Crystal, Space group, System, Functional, Remark, Result
(110)-oriented TiTa2Se4 surface, "C2/m, monoclinic", slab thickness = 13.1 Å, HISS, doubtful: it includes the strain energy of another functional's geometry, γ_surf 0.8 J/m2
NbVC, "C2/m, monoclinic", "neutral niobium on the vanadium site (Nb_{V}), pure-element reservoirs, 36-atom supercell", HSE, doubtful: it includes the strain energy of another functional's geometry, defect formation energy -0.3 eV
(010)-oriented MgHg2Te3 surface, "Imm2, orthorhombic", slab thickness = 20.6 Å, GGA-PBEsol, -, electron affinity χ 4.6 eV
Co3Si, "P6_3/mmc, hexagonal", "tin dopant on a silicon site (Sn_{Si}), substituted fraction x = 1/6", HISS, doubtful: the cell isn't fully relaxed, density of states N(E) averaged over approximately EF ± 0.4 eV 0.229 states/eV per atom; degree of spin polarisation around EF 1.35 %; net magnetic moment of the simulation cell (spin only) 34.14 μB; maximum atom-resolved spin moment 1.974 μB
Hf2Nb2Se3STe4, "P1, triclinic", -, LDA, doubtful: it includes the strain energy of another functional's geometry, heat of formation -0.9 eV atom⁻¹
RbAgInCl6, C2, "(100) surface, 10.4 Å film", HSE, -, electron work function 6.6 eV
HfZrTiPd2Ni2As4, Pm, "Sb substituting for As (8-fold site), 1 in 16", HISS, -, calculated occupied-unoccupied gap 0.000 eV
(110)-oriented Rh4Cu surface, "I4/m, tetragonal", slab thickness = 12.6 Å, HISS, -, density of states N(E) averaged over approximately EF ± 0.2 eV 0.716 states/eV per atom
dititanium carbide, "I4_1/amd, tetragonal", "ruthenium dopant on a titanium site (Ru_{Ti}), substituted fraction x = 1/16", MVS, -, density of states N(E) averaged over approximately EF ± 0.4 eV 0.602 states/eV per atom
Chevrel phase Mo6CdS8, -, "oxygen dopant on a sulfur site (O_{S}) (next to 1 Cd and 3 Mo), substituted fraction x = 1/16", GFN1-xTB (tight binding), -, density of states N(E) averaged over approximately EF ± 0.4 eV 0.791 states/eV per atom
pentatitanium trisilicide, "P6_3/mcm, hexagonal", "carbon dopant on a silicon site (C_{Si}), x_C = 5.56%", r²SCAN, -, lattice constant a 7.405 Å; cell length c 5.094 Å; average distance from the dopant site to its 11 nearest neighbors 2.639 Å; ΔV/V (per-atom volumes) -1.521 %
α-magnesium sesquicarbide, -, "molybdenum dopant on a magnesium site (Mo_{Mg}), substituted fraction x = 1/16", r²SCAN, -, lattice constant a 5.212 Å; lattice constant b 6.452 Å; cell length c 3.705 Å; average distance from the dopant site to its 5 nearest neighbors 2.156 Å; ΔV/V (per-atom volumes) -0.544 %
(11-20)-oriented LiSn3BiTe5 surface, "R3m, rhombohedral", slab thickness = 4.4 Å, HSE, -, mean NN distance 2.865 Å; slab thickness between the outermost nuclei 2.151 Å; shortest interatomic distance d_min 2.808 Å
TbPtP, "P-6m2, hexagonal", -, r²SCAN, -, density of states N(E) averaged over approximately EF ± 0.2 eV 0.794 states/eV per atom; mean magnitude of the group velocity on the Fermi surface 2.017 10⁵ m/s; degree of spin polarisation around EF -55.96 %; maximum atom-resolved spin moment 6.010 μB
Ge2STe, "Cc, monoclinic", "neutral oxygen interstitial (O_{i}), simulation box of 32 atoms", optB86b-vdW, -, calculated occupied-unoccupied gap 0.000 eV
FeCoPI, "Pmm2, orthorhombic", -, MACE-MPA-0 (machine-learned potential), doubtful: it includes the strain energy of another functional's geometry, heat of formation 0.1 eV atom⁻¹
Hf2RhAu3, "P4mm, tetragonal", -, r²SCAN, -, lattice constant a 3.498 Å; cell length c 8.711 Å
rubidium calcium chloride, "P4/mbm, tetragonal", -, WC, -, cell volume per atom 29 Å^3/atom
MnB2TiO6, "R-3, rhombohedral", "aluminum dopant on a boron site (Al_{B}), x_Al = 7.14%", r²SCANh, -, calculated maximum gap around the Fermi energy 2.849 eV; calculated occupied-unoccupied gap 2.849 eV; net magnetic moment of the simulation cell (spin only) 35 μB; maximum atom-resolved spin moment 4.470 μB
Zn2GeSiN4, "Pm, monoclinic", "neutral germanium on the zinc site (Ge_{Zn}) (4-fold site), pure-element reservoirs, 32-atom supercell", r²SCAN+rVV10+SOC, -, defect formation energy 2.9 eV
La2PdNiCu, "P2_1/m, monoclinic", -, GGA-PBEsol, -, density of states N(E) averaged over approximately EF ± 0.2 eV 0.708 states/eV per atom; polycrystalline shear modulus in the Voigt-Reuss-Hill approximation 17.03 GPa; Young's modulus (Voigt–Reuss–Hill average) 47.04 GPa; ν (Hill average) 0.381; longitudinal sound velocity vl (polycrystalline) 3.315 km/s; shear sound speed (polycrystalline) 1.452 km/s
IrAg2Zn5, "C2/m, monoclinic", "platinum dopant on an iridium site (Pt_{Ir}), substituted fraction x = 1/4", r²SCAN, -, lattice constant a 5.611 Å; lattice constant b 5.620 Å; cell length c 7.920 Å; average distance from the dopant site to its 12 nearest neighbors 2.723 Å; ΔV/V (per-atom volumes) 0.330 %
ZrS2Br2, -, "neutral vacant zirconium site (Vac_{Zr}) in a sheet, simulation box of 30 atoms", r²SCAN, -, ionization potential (IP) 6.3 eV
RhAu4, -, "(101)-oriented slab, t_film ≈ 10 Å, surface ∥ parent {531}_cubic", HISS+SOC, -, calculated electronic band gap 0.0 eV